With DD-PBE0 on HSE06 geometries, we obtain for C replacing O in wurtzite zinc oxide (space group P6₃mc) (charge -1, spin 1/2, about C1 symmetry, nucleus: Zn with 1 C at 1.95 Å and 3 O at 1.98 to 2.04 Å, 1.95 Å from the atom with the most spin) a quadrupole coupling eQVzz/h of ⁶⁷Zn of -21.6 MHz and a net spin on the atom (in its Voronoi cell) of 0.044 electrons.